DFT results

- Ta(HCl)NCl(ads) → TaNCl(ads) + HCl(ads) on ε-TaN(10-11) (N termination): r2SCAN+rVV10//rev-vdW-DF2 (remark: the same calculation in rev-vdW-DF2 missed its lab check; a reactant or product has no intact minimum) activation barrier from the adsorbed reactant 0.40 eV
- transfer of the CH3NC(CH3)NCH2 ligand from adsorbed Ru(CH3NC(CH3)NCH2) to the Ru(10-15) surface, giving Ru* and CH3NC(CH3)NCH2*: r2SCAN+rVV10//rev-vdW-DF2 (remark: the same calculation in rev-vdW-DF2 missed its lab check; the barrier may be too low, as DFT didn't follow the whole path) activation barrier from the adsorbed reactant 0.64 eV
- Al(C2H5)I2(a) → Al(C2H5)I(a) + I(a) on Al3Sc(111)-Al/Sc: r2SCAN+rVV10//rev-vdW-DF2 (remark: the same calculation in rev-vdW-DF2 missed its lab check) activation barrier from the adsorbed reactant 0.16 eV, energy of the transition state relative to the gas-phase reactant -2.25 eV
- breakdown of CH2C(O)CHCO already adsorbed on nickel (111) into CH2C(CH)O* and CO*: rev-vdW-DF2 (remark: this method missed its lab check) activation barrier from the adsorbed reactant 0.61 eV
- the reaction SiHOC(CH3)(CHC(CH3)(O))* → acac* + SiH* on Si-terminated PtSi(011) (axes b < a < c), acac: acetylacetonate: rev-vdW-DF2 (remark: this method missed its lab check; a much lower path may exist) activation barrier from the adsorbed reactant 1.55 eV
- MoO(OH)Cl2* → MoOCl2* + OH* on the Si-terminated (10-11) surface of hexagonal MoSi2: RPBE//rev-vdW-DF2 activation barrier from the adsorbed reactant 0.30 eV
- reaction Al(EtCp)(CH3)* → Al(EtCp)* + CH3* on Al/Ir-terminated IrAl(110): r2SCAN+rVV10//rev-vdW-DF2 (remark: the same calculation in rev-vdW-DF2 missed its lab check; close to its periodic image, so may depend on the cell's size; a lower path, on which other bonds change too, may exist; a much lower path may exist) activation barrier from the adsorbed reactant 1.80 eV
- Al(CH3)I2* dissociation to AlI2* + CH3* on Al3Ti(110)-Al: r2SCAN+rVV10//rev-vdW-DF2 (remark: the same calculation in rev-vdW-DF2 missed its lab check) activation barrier from the adsorbed reactant 0.30 eV, energy of the transition state relative to the gas-phase reactant -1.80 eV
- reaction C2H2* → 2 CH* on Si-terminated C54-TiSi2(111): RPBE//rev-vdW-DF2 activation barrier from the adsorbed reactant 1.39 eV, energy of the transition state relative to the gas-phase reactant -0.46 eV
- reaction SiBr2Cl* → SiBrCl* + Br* on Si-terminated ZrSi2(021) (axes c < a < b): RPBE//rev-vdW-DF2 activation barrier from the adsorbed reactant 0.28 eV
- surface reaction MoO(NH3)Cl4(ads) → MoO(NH3)Cl3(ads) + Cl(ads) on the Mo/N-terminated (001) plane of β-Mo2N: rev-vdW-DF2 (remark: this method missed its lab check) activation barrier from the adsorbed reactant 0.53 eV
- H2(ads) → 2 H(ads) on Mo(110) covered with 7.1 CO nm⁻², 1.12 nm² cell: RPBE//rev-vdW-DF2 activation barrier from the adsorbed reactant 0.13 eV, reverse activation barrier from the separately adsorbed products 0.91 eV, energy of the transition state relative to the gas-phase reactant 0.06 eV, energy of the transition state less that on the clean surface, both relative to the gas 0.19 eV
- reaction AlH(CH3)2* → Al(CH3)2* + H* on Al-terminated θ-CuAl2(001) precovered with 6.8 CH3 per nm², 1.46 nm² cell: rev-vdW-DF2 (remark: this method missed its lab check on clean surfaces' barriers; the surface itself rearranges; the layer rearranges into a higher form than its reference, and a lower one may exist; the barrier may be too high, as the path starts above the reactants' lowest state) activation barrier from the adsorbed reactant 0.60 eV, reverse activation barrier from the separately adsorbed products 0.30 eV
- CH3C(a) → CH3(a) + C(a), CoSi2(111), Si termination: r2SCAN+rVV10//rev-vdW-DF2 (remark: the same calculation in rev-vdW-DF2 missed its lab check; the surface itself rearranges) activation barrier from the adsorbed reactant 2.05 eV
- RhCl(CO)2(ads) → Rh(CO)2(ads) + Cl(ads) on Rh(111) at an O precoverage of 6.0 nm⁻², 1.01 nm² cell: r2SCAN+rVV10//rev-vdW-DF2 (remark: the same calculation in rev-vdW-DF2 missed its lab check on clean surfaces' barriers; the barrier may be too high, as the path starts above the reactants' lowest state; the layer rearranges into a higher form than its reference, and a lower one may exist; the slab's lower magnetic state isn't used) activation barrier from the adsorbed reactant 0.69 eV, energy of the transition state relative to the gas-phase reactant -2.25 eV, energy of the transition state less that on the clean surface, both relative to the gas 1.63 eV
- SiCl2F(ads) → SiCl2(ads) + F(ads) on Si-terminated Mo5Si3(110): RPBE//rev-vdW-DF2 activation barrier from the adsorbed reactant 0.45 eV